DFT results

The H–Ge complex (H_{i}–Ge_{Si}) in beta-Si3N4 [#176] (charge -1, Cs symmetry) was studied in PBEsol at r²SCAN's lattice, where its H–N bond length at the defect equals 1.026 Å and its H...N separation between the hydrogen of the defect and the closest acceptor it points towards equals 2.238 Å.
An inhibitor layer of aniline (bound by aniline + F* → C6H6N* + HF) on amorphous SiO2 bearing 4.1 fluorine atoms per square nanometer (1.45 nm² cell) was studied in HSE06-D3(BJ)//r²SCAN+rVV10 (remark: r2SCAN+rVV10 missed its lab check on layers' densities and losses; one patch of a glass that a learned potential made; the slab has a lower form; this layer may not form), where its ΔE per molecule added, θ = 0 → 0.7 nm⁻² equals 0.43 eV, its ΔE per molecule added, θ = 0.7 → 1.4 nm⁻² equals 0.11 eV, its ΔE per molecule added, θ = 1.4 → 2.1 nm⁻² equals 0.34 eV and its ΔE per molecule added, θ = 2.1 → 2.8 nm⁻² equals 0.41 eV.
The H–Si complex (H_{i}–Si_{As}) in cubic GaAs (charge 0, nearly C3v symmetry, local vibrational mode: the 3rd highest of 6, mainly a stretch of Ga-Si) was studied in r2SCAN, where its mode frequency (harmonic) equals 410 cm-1, its harmonic vibrational frequency (64-site supercell, single k-point) equals 413 cm-1, its wavenumber ν̃ in the harmonic approximation for ²H on the defect's H site equals 408 cm-1 and its harmonic frequency with the defect's ²⁸Si replaced by ³⁰Si equals 399 cm-1.
An O atom (bonded to 3 In and 1 Zn; 2.77 Å from the defect) at interstitial H (charge -1; as H on metal; nearest metals In at 1.8 Å, Zn at 2.3 Å, Zn at 2.7 Å, Zn at 2.9 Å and Zn at 3.0 Å) in a-InZnO (In:Zn = 1:1) was studied in HSE06 on r²SCAN geometries (remark: such values missed their lab check; a learned potential made the glass; usually not the lowest form at this charge; includes a lasting rearrangement of the glass), where its ¹⁷O quadrupole coupling constant (C_Q) equals 2.07 MHz.
SiMe3Cl adsorbed on bare Ge(100), with buckled dimers (p(2×2)) (coverage 0.78 per nm², intact) was studied in rev-vdW-DF2//r²SCAN+rVV10 (remark: the same calculation in r2SCAN+rVV10 missed its lab check), where its energy of adsorption, negative when adsorption is favorable equals -0.51 eV.
the isolated neutral Ne–Kr diatomic system (lowest electronic state found) was studied in scalar-relativistic r²SCAN, where its HOMO level at 1 Å separation equals -3.69 eV, its HOMO level at 1.1 Å separation equals -3.62 eV, its HOMO level at 1.2 Å separation equals -3.59 eV, its HOMO level at 1.3 Å separation equals -3.67 eV, its HOMO level at 1.4 Å separation equals -4.00 eV and its HOMO level at 1.5 Å separation equals -4.64 eV.
Within r²SCAN+rVV10 on rev-vdW-DF2 geometries, an ordered monolayer of the thiol C12H10S (R-SH → RS* + ½ H2, R = biphenyl-4-yl) on bare Cu(111) (4.55 molecules per nm², 2 per cell) (remark: not checked against measurements; without the metal adatoms that real thiolates bind) is found to have a reaction energy per molecule relative to the uncoated surface and gas-phase molecules (negative = favorable) of -1.92 eV.
Within r2SCAN, the vacancy–Li complex (V_{O}–Li_{Ga}) in monoclinic Ga2O3 (in its lowest form at each charge) (remark: not checked against measurements) is found to have an Ω_rel at q = 0 of 1.3 Å3, a formation energy sensitivity to equibiaxial tensile strain in the (001) plane for the defect with charge 0, ∂E_form/∂ε of -16 meV/% and a slope of defect formation energy vs. axial tensile strain, uniaxial stress in the [100] direction, q = 0 of 34 meV/%.
Within PBEsol, monoclinic HfO2, space group P21/c, with Al on 6.25% and Nb on 6.25% of cation sites (stress-free, one quasi-random Hf28Al2Nb2O64 cell) (remark: not checked against measurements) is found to have an average high-frequency dielectric constant ε∞ of 5.02.
Within r²SCAN+rVV10, Ga-doped polar orthorhombic Hf0.5Zr0.5O2 (Pca2₁) with Ga on 6.25% of cation sites and charge-compensating vacancies on 1.56% of O sites ((111) film at 0% biaxial strain, one quasi-random Hf15Zr15Ga2O63 cell, uniform polarization reversal with oxygen crossing the cation planes, through Pbcm) (remark: not checked against measurements) is found to have a switching barrier Eb of 142.0 meV per formula unit, a relative energy of the reversed state (initial state = 0, dopants not redistributed) of 7.6 meV per formula unit, a switched charge density along c divided by two (Ps) of 71.3 μC/cm² and a spontaneous polarisation normal to the film surface, Ps,⊥ of 41.5 μC/cm².
Within r²SCAN on r²SCAN+rVV10 geometries, reacted SiHMe3 (split into C3H9Si (on O) and H (on Ru)) on Ru(0001), with a quarter layer of O in hcp hollows (2×2) (coverage 0.99 per nm²) (remark: other products may be lower) is found to have a work function (WF) of the surface with the adsorbed species of 4.29 eV.
An O atom (bonded to 1 In and 2 Ga; 2.91 Å from the defect) at interstitial H (charge -1; as a hydroxyl; nearest metals In at 2.8 Å, In at 2.8 Å, In at 2.9 Å, In at 3.0 Å and In at 3.1 Å) in a-In–Ga–Zn–O with cation ratio In:Ga:Zn = 2:1:1 was studied in LAK on r²SCAN geometries (remark: such values missed their lab check; a learned potential made the glass; it may ionize in a larger cell; metals trap two of the electrons, and in HSE06 such forms are almost never as stable as charge +1; includes a lasting rearrangement of the glass), where its ¹⁷O quadrupole coupling constant (C_Q) equals 4.53 MHz.
A Si atom (in H8NSi3; bonded to 3 H and N; Si-N 1.75 Å) of reacted trisilylamine (split into H8NSi3 (on Si) and H (on Si)) on pristine p(2×2)-reconstructed Si(100) with buckled dimers (coverage 0.85 per nm²) was studied in PBEsol ΔSCF on r²SCAN+rVV10 geometries (remark: its lab check passed, but had no case like this; other products may be lower), where its Si 2p3/2 core-electron binding energy (CEBE) from the adsorbate-free substrate's vacuum level on a scale anchored to one measured line equals 106.52 eV and its Si 2p3/2 core-level shift with respect to the substrate line equals 2.18 eV.
Within LAK on r²SCAN geometries, an O atom (bonded to 3 In and 1 Ga; 3.60 Å from the defect) at interstitial H (charge -1; as a hydroxyl; nearest metals Zn at 2.4 Å, In at 2.7 Å, Zn at 2.8 Å, In at 2.9 Å and In at 2.9 Å) in low-density a-InGaZnO4 model with ρ = 5.24 g·cm⁻³ (remark: such values missed their lab check; a learned potential made the glass; it may ionize in a larger cell; metals trap two of the electrons, and in HSE06 such forms are almost never as stable as charge +1) is found to have a ¹⁷O quadrupole coupling constant (C_Q) of -2.52 MHz.
gaseous tBuCl⁺ (doublet, cation of: tert-butyl chloride) was studied in ωB97X-D3(BJ) (remark: the ion is at best metastable), where its minimum Hirshfeld charge on a single CH3 group equals 0.16 e, its highest sum of Hirshfeld atomic charges within one CH3 group equals 0.27 e, its Hirshfeld net atomic charge of the C with no bonded H neighbors equals 0.08 e, its Hirshfeld charge on Cl equals 0.34 e, its min. Hirshfeld spin on one CH3 group equals 0.04 and its Hirshfeld spin pop. per CH3 group (max) equals 0.27.
the reactant complex of the gas-phase reaction RuCp2 + Si(OH)3(Si(OH)3) → Ru(Si(OH)3)Cp + Si(OH)3(cyclo[CHCHCHCHCH]) (singlet; second reactant: a molecular model of an oxygen vacancy, which is an Si-Si bond; surface modeled: silica) was studied in ωB97M-V//ωB97X-D3(BJ) (remark: not checked against measurements), where its relative enthalpy ΔH at 298 K (isolated reactants taken as zero) equals -42.3 kJ/mol.
Substitutional Cu on the Hf site (Cu_{Hf}) in monoclinic HfO2 [#14] (charge -1, spin 1, about C1 symmetry, nucleus: O with 1 Cu at 1.92 Å and 2 Hf at 2.03 to 2.10 Å, 1.92 Å from the atom with the most spin, mean of 2 alike) was studied in HSE06 (remark: the ground state is unsure), where its smallest-magnitude principal value of the ¹⁷O hyperfine tensor equals -19.1 MHz, its ¹⁷O A-tensor eigenvalue of intermediate magnitude equals -20.0 MHz, its ¹⁷O principal hyperfine coupling constant (largest in magnitude) equals -62.9 MHz and its core-polarisation term of the isotropic ¹⁷O HFCC equals 12.0 MHz.
Within PBEsol ΔSCF on r²SCAN geometries, a Hf atom (bonded to 6 O at 2.03 to 2.38 Å and 1 Cl at 2.64 Å; bonded to the added Cl; 3.5 Å into the amorphous HfO2 from the electrode's outer plane) at interstitial Cl (2.3 Å into the amorphous HfO2 from the electrode's outer plane) in a stack of amorphous HfO2 between TiN(001) electrodes with 5.2 more O per nm² (remark: atoms' shifts narrowly missed their lab check; one small model of the interface; the stack has a lower, rebuilt form; includes a wider rearrangement of the stack; the shift's zero is unsure by a few tenths of an eV; the frozen core made Hf's shifts 21% too large in test molecules) is found to have a Hf 4f core-level shift (CLS) referenced to the average binding energy 3 to 5.5 Å from the metal in amorphous HfO2 with the defect absent of 0.20 eV, an initial-state term of ΔEB(Hf 4f) relative to the mean EB at 3–5.5 Å from the metal in defect-free amorphous HfO2 of 0.34 eV and a final-state contribution to the Hf 4f core-level shift relative to the average line 3 to 5.5 Å from the metal in defect-free amorphous HfO2 of -0.14 eV.
Within rev-vdW-DF2, CH3* dissociation to CH2* + H* on the NiSi(111) surface exposing both Ni and Si (remark: this method missed its lab check) is found to have an activation barrier relative to the adsorbed reactant of 1.48 eV.
the gas-phase ion-pair formation e⁻ + SiMe3F → SiMe2F⁺ + CH3⁻ + e⁻ was studied in ωB97M-V//ωB97X-D3(BJ) (remark: not checked against measurements), where its thermodynamic threshold (T = 0 K) equals 10.67 eV.
the Sc vacancy on Sc/Si-terminated CrB-type ScSi(001) (ideal cut) was studied in r2SCAN (remark: not checked against measurements), where its E_f,eff (300 °C, stoichiometric bulk reference) equals 1.15 eV.
The vacancy–Ge complex (V_{N}–Ge_{Ga}) in wurtzite GaN (in its lowest form at each charge) was studied in HSE06 (remark: not checked against measurements), where its defect relaxation volume in charge state +1 at EF = E_VBM equals -0.5 Å3, its Ω_rel for q = +1 with EF at the conduction-band minimum equals 5.6 Å3, its strain derivative of the defect formation energy, dE_f/dε, for biaxial tension in the (001) plane, q = +1, EF at the VBM equals 106 meV/% and its formation energy change per unit tensile strain under [100] uniaxial stress, q = +1, EF at the valence band maximum equals 36 meV/%.
OH⁻-induced rupture of the Si–C bond of Si(OH)3-CH2Si(OH)3 (a molecular model of SiC or SiCO) in aqueous media (3 further explicit waters, etchant at 1 mol/L, associative path) was studied in r²SCAN-D4/SMD//B3LYP-D4 (remark: this method missed its lab check), where its Gibbs free energy of association of the separated reactants into the reactant complex at 25 °C equals -20.5 kJ/mol, its G(TS1) − G(separated reactants) for Si–O bond formation with H transfer at 25 °C equals 23.2 kJ/mol, its Gibbs free energy change for forming the intermediate adduct from the separated reactants at 25 °C equals 12.6 kJ/mol, its ΔG_TS2 relative to the free reactants (Si-C breaking with H transfer, T = 25 °C) equals 84.2 kJ/mol and its free energy of the product complex with respect to the isolated reactants at 25 °C equals -112.9 kJ/mol.
Within PBE0-D3(BJ)//ωB97X-D3(BJ), the gas-phase reaction Ru(C2H5)Cp(CO)2 + SiH(OSiH3)3 → Ru(Si(OSiH3)3)Cp(CO)2 + C2H6 (second reactant: a molecular model of a hydride; surface modeled: silica) (remark: not checked against measurements) is found to have a molar reaction enthalpy ΔrH at T = 298 K of -148.1 kJ/mol.
Within r²SCAN+rVV10//rev-vdW-DF2, decomposition of surface-bound SiCl3I to SiCl2I* and Cl* on Ru/Si-terminated CsCl-type RuSi (110) (remark: not checked against measurements) is found to have a reaction energy with each species adsorbed separately of -1.15 eV.
the transfer of hfac from adsorbed BOC(CF3)(CHC(CF3)(O)) to the Ir(211) surface to leave an adsorbed B atom (hfac: hexafluoroacetylacetonate) was studied in rev-vdW-DF2 (remark: not checked against measurements), where its reaction energy with each species adsorbed separately equals 0.36 eV.
Within transition-state theory on r²SCAN+rVV10, the reaction O-H* + MoO2Br2 → O-MoO2Br* + HBr at a full inhibitor layer of aniline (bound by aniline + OH* → C6H6N* + H2O; 4.5 per nm²), less one molecule per cell, on amorphous Al2O3 surface with an OH density of 7.2 nm⁻² (1.11 nm² cell, gas at 10 Pa) (remark: not checked against measurements; from a constrained structure, not a true saddle; one patch of a glass that a learned potential made; the products lie above the transition state; the slab has a lower form; with estimated vibrations) is found to have a log10(r_net / s⁻¹) per site at 250 °C, competing reactions neglected of -5.3, a log10(r_net / s⁻¹) per site at 400 °C, competing reactions neglected of -4.2 and a log10(r_net / s⁻¹) per site at 550 °C, competing reactions neglected of -3.6.
Within LDA on r²SCAN+rVV10 geometries, a freestanding (112)-oriented tetragonal ZrO2 (P42/nmc) thin film with a thickness of 8 cation layers (indexed on a 3.6 × 3.6 × 5.2 Å cell, with 2 H2O taken up on each face per 37 Å² cell) (remark: not checked against measurements; it may have no barrier to the lower form; only metastable) is found to have an energy with respect to the bulk monoclinic (P21/c) phase and isolated H2O at 0 K of 78.3 meV per cation.
the elementary step H2O* + * → OH* + H* on Mo5Si3(110) with Si termination was studied in optB88-vdW//rev-vdW-DF2 (remark: the same calculation in rev-vdW-DF2 missed its lab check), where its activation barrier relative to the adsorbed reactant equals 0.59 eV and its ETS relative to the gas-phase reactant equals 0.12 eV.
Within PBEsol on r²SCAN+rVV10 geometries, a free-standing (001) film of 6 cation layers cut from polar orthorhombic (Pca21) HfO2 (polar axis c, 1×2 cell, with 2 × (OH⁻ added on the positive face and H⁺ added on the negative face), doped with 1 Zr for Hf per 52 Å² cell, dopants in the outermost cation layer at the polarization's positive face) (remark: not checked against measurements; sensitive to the arrangement of H) is found to have a vacuum-level step change ΔΔE_vac (doped minus undoped, positive minus negative side of the polarisation) of 0.02 eV.
Within RPBE ΔSCF on r²SCAN+rVV10 geometries, an F atom (bonded to Ta; one of 3 alike) of intact adsorbed TaF5 on bare NiAl(110) (coverage 1.08 per nm²) (remark: not checked against measurements) is found to have a ΔEB(F 1s) vs. TaF5(g) (F bound to Ta, 1.88 Å from its heavy neighbor) after adding the work function Φ of the adsorbate-free surface of -2.85 eV.
the reaction MnH(CO)4(g) + e⁻ → MnH(CO)3⁻(g) + CO⁺(g) + e⁻ was studied in r²SCAN-D4//ωB97X-D3(BJ) (remark: not checked against measurements; the double hybrid and the other functionals disagree), where its thermodynamic threshold (T = 0 K) equals 13.75 eV.